Calculated properties

formula & symmetry & functional & plasma energy [eV] & root-mean-square Fermi velocity [×10⁵ m/s] & electrical resistivity times electron MFP [×10⁻¹⁶ Ω m²] & minimum unscreened plasma frequency [eV] & maximum Drude plasma frequency [eV] & product of resistivity and electron mean free path along the most favourable axis [×10⁻¹⁶ Ω m²] \\
\hline
ScMn3C2 & Amm2 & r²SCAN & 2.97 & 2.75 & 15.8 & 2.40 & 3.35 & 13.0 \\